Simulation summary

rhombohedral Sr₃ScRhO₆ (R-3c) by r²SCAN → average linear CTE at 1000 K 12.6 ppm/K, average linear CTE at 1300 K 12.7 ppm/K
Al4Sb3As (P-43m) by r2SCAN+rVV10 → average linear CTE at 100 K 1.0 ppm/K, average linear CTE at 200 K 3.6 ppm/K, average linear CTE at 300 K 4.6 ppm/K, average linear CTE at 400 K 5.0 ppm/K, average linear CTE at 500 K 5.2 ppm/K, average linear CTE at 700 K 5.4 ppm/K